cubic Nb₆IrSn [#200]; DFT (PBEsol); density of electronic states g(E) within roughly 0.4 eV on either side of the Fermi level: 1.039 states/eV per atom